DFT results

Q: What does PBE+rVV10L give for a (110) slab of AlLuNiRe in No. 216 (4.4 Å film) (remark: doubtful: it includes the strain energy of another functional's geometry)?
A: The surface formation energy is 1.30 J/m2.

Q: What does PET-OMat-S (machine-learned potential) give for the (001) surface of rock-salt YS in Fm-3m (10.9 Å film)?
A: The surface formation energy is 0.48 J/m2.